| Compound | Space group | Functional | Formation energy [eV/atom] |
|---|---|---|---|
| ordered Mg₂Hf₀.₅Ti₀.₅O₄ | C2/m, #12 | MACE-MPA-0 (machine-learned potential) | -3.09 |